{"formula": "Sc₃Rh₂Pt", "sg": "P4/mmm", "case": "(001) in-plane biaxial strain of -3%", "xc": "HSE06", "volume [Å³ per atom]": 16.9}
{"formula": "V₂Sn", "sg": "I4/mmm", "case": "(001) in-plane biaxial strain of +4.5%", "xc": "mBEEF", "theoretical band gap [eV]": 0.00}
{"formula": "YAuO₂", "sg": "P6₃/mmc", "case": "uniaxially strained by +3% along [112̄0], zero transverse strain", "xc": "AM05", "hole mass (harmonic mean over directions) [m_e]": 0.818}
{"formula": "UPtCu₄", "sg": "F4̄3m", "xc": "r2SCAN", "formation energy [eV per atom]": -0.16}